Calculated properties

| Crystal | Symmetry | Case | Functional | Remark | Result |
|---|---|---|---|---|---|
| γ-InSe | R3m | interstitial W | r2SCAN+rVV10 | - | distance from the W atom to its nearest neighbour, Se (charge +3) 2.66 Å; distance from the W atom to its nearest neighbour, Se (charge 0) 2.47 Å |
| As2Se3 | C2/m, no. 12 | As-site W, at the 4i position with 6 Se nearest neighbours at 2.68 Å on average | DD-RSH-CAM | - | distance from the W atom to its nearest neighbour, Se (charge +3) 2.33 Å; displacement of the W atom from the lattice site (charge +3) 0.02 Å; distance from the W atom to its nearest neighbour, Se (charge +1) 2.53 Å; displacement of the W atom from the lattice site (charge +1) 0.15 Å; distance from the W atom to its nearest neighbour, As (charge -1) 2.60 Å; displacement of the W atom from the lattice site (charge -1) 0.56 Å |
| W on Zr's site in free-standing monolayer 1T-ZrSe2 | - | - | DFT-HSE06 | r2SCAN+rVV10 and HSE06 give different structures; such sites, shapes and spins missed their lab check | distance from the W atom to its nearest neighbour, Se (charge +1) 2.36 Å; Bader charge of the W atom (charge +1) 1.54 e |